Calculated properties

Compound; Symmetry; Case; Theory; Remark; Result
Cd₄HgZnS₆; P3m1, no. 156; neutral Liᵢ, vs. pure elements, 36 atoms/cell; MACE-MPA-0 (machine-learned potential); -; energy of formation -0.90 eV
Sc₂MoSi₂; P4/mbm, no. 127; Ta_Sc, 1/12 substitution; HSE06; -; energy of substitution 0.07 eV
AgCuNiSn; R3̄m, no. 166; neutral Va_Sn (next to 2 Cu and 6 Ni), periodic cell with 32 atoms; HSEsol; -; density of electronic states g(E) within roughly 0.4 eV on either side of the Fermi level 0.291 states/eV per atom
CsH₂I; Pmmn, no. 59; Te_I, 1/8 substitution; HSEsol; -; "computed max. energy gap near E_F 3.008 eV; computed gap between the highest occupied and lowest unoccupied levels 1.206 eV; net magnetic moment of the simulation cell (spin only) 1 μ_B; largest on-site spin moment 0.563 μ_B"
H2MnP2O7; C2/c; Ge substituting for P, 1 in 8; DD-r²SCANH; -; "computed gap between the highest occupied and lowest unoccupied levels 3.632 eV; net magnetic moment of the simulation cell (spin only) 19 μ_B; largest on-site spin moment 4.428 μ_B"
InAl₃N₄; Cmmm, no. 65; Sc_In, 1/4 substitution; r2SCAN; -; "lattice constant a 5.968 Å; unit-cell edge length b 8.421 Å; lattice parameter c 2.968 Å; ⟨d_NN⟩ (dopant site, 6-fold coordination) 2.171 Å; ΔV/V (per-atom volumes) -0.888 %"
BaAl₂S₄; -; (100) film, ca. 8 Å thick, in the ordered crystal's own setting, outermost S sites occupied by Te; TASK; -; EA 2.13 eV
LiBa₅Nb₄O₁₅; R3̄m, no. 166; neutral Va_Nb (6-fold site), periodic cell with 25 atoms; PBEsol; -; density of electronic states g(E) within roughly 0.4 eV on either side of the Fermi level 0.939 states/eV per atom
BaI2O6; C2/c; K substituting for Ba, 1 in 4; r2SCAN; -; "lattice constant a 12.62 Å; unit-cell edge length b 7.885 Å; lattice parameter c 8.387 Å; ⟨d_NN⟩ (dopant site, 10-fold coordination) 2.942 Å; ΔV/V (per-atom volumes) -1.955 %"
Cd₃Zn₂SeTe₄; I4̄m2, no. 119; -; PBEsol; -; B_0 47 GPa
GeS₂; Pc, no. 7; Si_Ge (site 5 of 6), 1/12 substitution; r2SCAN; doubtful: it includes the strain energy of another functional's geometry; energy of substitution -1.02 eV
BaAl₂S₂Se₂; Cccm, no. 66; P_S, 1/8 substitution; r²SCAN+D4; -; "net magnetic moment of the simulation cell (spin only) 1 μ_B; largest on-site spin moment 0.428 μ_B"
In₅P₄As; R3̄m, no. 166; (112̄0) surface, 7.7-Å-thick slab; r2SCAN; -; "mean nearest-neighbor separation 2.622 Å; distance between the top and bottom atomic planes of the slab 6.190 Å; separation of the closest pair of atoms 2.604 Å"
NbCr₂SeS₅; Cm, no. 8; -; r²SCAN+rVV10; -; net spin moment 0.57 Bohr magnetons per atom
ZrRh3Ge2; P63/mmc; -; PBEsol; -; lowest zone-centre optic mode frequency (negative when imaginary) 65.18 cm-1
ScPo; P6₃/mmc, no. 194; (112̄0) surface, 4.0-Å-thick slab; PBEsol; -; specific surface energy 0.53 J/m2
Hg₄SeS₃; Pm, no. 6; -; PET-OMat-S+D3(BJ) (machine-learned potential); -; formation energy -0.17 eV per atom
Hf₃SiN; -; (110) film, ca. 10 Å thick, in the ordered crystal's own setting, outermost Hf sites occupied by Ti; PBEsol; -; "density of electronic states g(E) within roughly 0.2 eV on either side of the Fermi level 0.698 states/eV per atom; degree of spin polarisation around E_F -3.54 %; largest on-site spin moment 0.029 μ_B"
ScAlGe; C2/m, no. 12; (100) surface, 4.1-Å-thick slab; PBEsol; -; density of electronic states g(E) within roughly 0.2 eV on either side of the Fermi level 0.543 states/eV per atom
CaLaCo₄P₄; P4/mmm, no. 123; -; SevenNet-0 (machine-learned potential); -; formation energy -0.95 eV per atom
Pd₂Cu₃Ag₂; Cm, no. 8; -; r2SCAN; -; volume 14.2 Å³/atom
Cd₂OTe; I4̄2d, no. 122; neutral Va_Cd, periodic cell with 32 atoms; HSE06; -; density of electronic states g(E) within roughly 0.4 eV on either side of the Fermi level 0.029 states/eV per atom
La2Pd6B; R-3m; (0001) surface, 5.1 Å film; r2SCAN; doubtful; vacuum work function 3.52 eV
spinel Ni₂GeO₄; -; Cl_O, 1/32 substitution; r²SCAN+rVV10; -; "computed max. energy gap near E_F 0.352 eV; computed gap between the highest occupied and lowest unoccupied levels 0.296 eV"